DFT results

| Compound | Space group | System | Functional | Remark | Result | expt. |
|---|---|---|---|---|---|---|
| Ta3IrRh2 | P4/mmm | (101) surface, 11.0 Å film | DFT-PBEsol | - | DOS near EF (about ±0.2 eV) 0.734 states/eV per atom | - |
| TaTe2 | R3m | - | rVV10 | - | DOS near EF (about ±0.2 eV) 0.953 states/eV per atom; average electron speed at the Fermi level 2.526 10⁵ m/s | - |
| ReMo2S5Te | Cm, no. 8 | two-dimensional crystal, 1 layer | vdW-DF-C09 | doubtful: it includes the strain energy of another functional's geometry | enthalpy of formation -0.68 eV/atom | - |
| Sn3Pt2 | P63/mmc, no. 194 | - | r2SCAN+SOC | - | DOS near EF (about ±0.4 eV) 0.304 states/eV per atom | - |
| AuMnY2C | P4/mmm, no. 123 | - | SOGGA | - | DOS near EF (about ±0.4 eV) 0.666 states/eV per atom; largest local spin magnetic moment μ_spin 2.828 μB | - |
| Al4Ni2PtIr | Cm, no. 8 | Cu_Ni center (next to 8 Al, 4 Ir, 1 Ni and 1 Pt), 1 in 8 | DFT-PBEsol | - | substitution energy E_sub 0.70 eV | - |
| MnCr2GeTe6 | R3 | Co substituting for Cr (site 1 of 2), 1 in 6 | DFT-r2SCAN | - | DOS near EF (about ±0.4 eV) 0.361 states/eV per atom; spin polarization near the Fermi level 52.10 %; net magnetic moment of the simulation cell (spin only) 25.25 μB; largest local spin magnetic moment μ_spin 3.720 μB | - |
| AlNdSiGe | P3m1, no. 156 | - | DFT-PBEsol | - | enthalpy of formation -0.53 eV/atom | - |
| CdMg2TeO6 | R3, no. 146 | Vac_Te[0] center, 40-atom cell, from the pure elements | DFT-r2SCAN | - | E_form 12.52 eV | - |
| Co2Ir2Ru | - | thin film exposing the (0001) face, about 10 Å thick (on the ordered crystal's own axes), with Rh for the outermost Ir | DFT (LDA) | - | net spin moment 0.69 μ_B/atom | - |
| NbNi8 | I4/mmm | (100) surface, 7.5 Å film | DFT-r2SCAN | - | calculated bandgap energy 0.00 eV | - |
| ordered ScTe0.5S0.5(11-20) surface | P63/mmc, no. 194 | 9.5 Å film | DFT-PBEsol | - | calculated bandgap energy 0.00 eV | - |
| CuNiWTi | P4mm, no. 99 | - | WC | doubtful: the average over energy may be far from the value at the Fermi level itself, and can even change the other way | DOS near EF (about ±0.4 eV) 0.929 states/eV per atom | - |
| Ga3PAs2(100) surface | C2, no. 5 | 17.8 Å film | vdW-DF-cx | - | conduction band minimum below the vacuum level 3.95 eV | - |
| Sc3ZrN4 | Pm-3m, no. 221 | - | DFT-r2SCAN | - | a-axis lattice constant 4.525 angstrom | - |
| MnIr2Ni6 | P-1 | (001) surface, 5.4 Å film | DFT-r2SCAN | not the ground state | surface energy γ 2.49 J m-2 | - |
| ordered WS1.5Te0.5 | P2/m, no. 10 | - | DD-r2SCANH | - | calculated largest eigenvalue gap in the neighborhood of the Fermi level 1.101 eV; calculated energy of the lowest unoccupied state relative to the highest occupied state 1.101 eV | - |
| SnGeCSi5 | P222, no. 16 | - | DFT-r2SCAN | - | enthalpy of formation 0.32 eV/atom | - |
| SnPt2Si2 | P63/mmc, no. 194 | As_Sn center, 1 in 8 | BEEF-vdW | - | substitution energy E_sub 0.75 eV | - |
| ordered Sn0.4375Ge0.375Si0.1875 | Pm, no. 6 | Sn_Si[0] center (site 1 of 3), 32-atom cell | DFT-r2SCAN | - | average outward relaxation of the first-neighbor shell around the defect 0.179 angstrom; maximum displacement of a host atom from its unrelaxed position 0.217 angstrom | - |
| HfPtNiZn | I-4m2 | - | DFT (LDA) | - | DOS near EF (about ±0.2 eV) 0.438 states/eV per atom; average electron speed at the Fermi level 2.698 10⁵ m/s | - |
| pyrite-type RuO2 | - | Se_Ru center, 1 in 8 | DFT-HSE06 | - | substitution energy E_sub 2.85 eV | - |
| Pb2STe | R3m | (11-20) surface, 10.6 Å film | DFT-HSE06 | - | IP 4.93 eV | - |
| AlDy | Pm-3m, no. 221 | - | DFT-HSE06 | - | calculated bandgap energy 0.00 eV | - |
| HfGeO4 | I41/a, no. 88 | As_O center, 1 in 16 | DFT-PBEsol | - | net magnetic moment of the simulation cell (spin only) 1 μB; largest local spin magnetic moment μ_spin 0.180 μB | - |
| NiMnN2(110) surface | I-42d, no. 122 | 6.0 Å film | DFT-PBEsol | - | WF 5.10 eV | - |
| HfScN2 | P63/mmc, no. 194 | O_N center, 1 in 16 | AM05 | - | DOS near EF (about ±0.4 eV) 0.289 states/eV per atom | - |
| PtFe2 | Fd-3m, no. 227 | Vac_Fe[0] center, 24-atom cell | DFT-r2SCAN | - | average outward relaxation of the first-neighbor shell around the defect -0.162 angstrom; maximum displacement of a host atom from its unrelaxed position 0.190 angstrom | - |
| Ti4AuInC2 | P-6m2 | - | DFT-r2SCAN | - | DOS near EF (about ±0.4 eV) 0.561 states/eV per atom | - |
| gamma-InSe | R3m, no. 160 | Sr_In center (site 1 of 2), 1 in 14 | r2SCAN+D3(BJ) | - | calculated largest eigenvalue gap in the neighborhood of the Fermi level 0.330 eV; calculated energy of the lowest unoccupied state relative to the highest occupied state 0.000 eV | undoped InSe (rhombohedral, R3m): band gap = 1.32 eV (indirect) |
| NiTi2ZrSi4 | Pm, no. 6 | W_Zr center, 1 in 4 | DFT-PBEsol | - | substitution energy E_sub 1.59 eV | - |
| Pt2La3Si4(001) surface | C2/m, no. 12 | 8.3 Å film | DFT-PBEsol | - | DOS near EF (about ±0.2 eV) 0.853 states/eV per atom | - |